Calculations on Cu$_{2}$ZrGeO$_{6}$ [I4/mmm, tetragonal] with r²SCAN yield a density of 5.21 g/cm³, an energy above competing phases of 361 meV/atom, a cohesive energy of 5.07 eV/atom and a states at Fermi level of 0.39 per eV per atom.

With r2SCAN+U, we obtain for Ni$_{5}$PtO$_{8}$ [Immm, orthorhombic] a largest atomic moment of 1.68 μB, a magnetisation of 0.00 T and a lead of parallel spins over the best other order of -93 meV per magnetic atom.

With r²SCAN, we obtain for CrIrSi$_{2}$ [P2$_{1}$/c, monoclinic] a density of 9.21 g/cm³, an energy above competing phases of 58 meV/atom, a cohesive energy of 5.47 eV/atom and a states at Fermi level of 0.20 per eV per atom.

Calculations on NaCl-type CrTe with r2SCAN+rVV10 yield a magnetic moment of 2.00 μB per atom. Experimentally, CrTe (P63/mmc) has a saturation moment per atom of 1.2 μB.